Calculated properties

Zn_Si in 4H-silicon carbide (4H polytype, charge -1, spin 1/2, on the hexagonal site of Si, about Cs symmetry, nucleus: C with 3 Si at 1.82 to 1.83 Å and 1 Zn at 2.00 Å, 3.35 Å from the atom with the most spin, mean of 2 alike) was studied in HSE06, where its isotropic ¹³C hyperfine coupling a equals 7.46 MHz, its axial ¹³C hyperfine coupling b (A∥ = a + 2b) equals 7.12 MHz, its net spin on the atom (in its Voronoi cell) equals 0.068 electrons, its net s spin on the atom (in its PAW sphere) equals 0.003 electrons and its net p spin on the atom (in its PAW sphere) equals 0.039 electrons.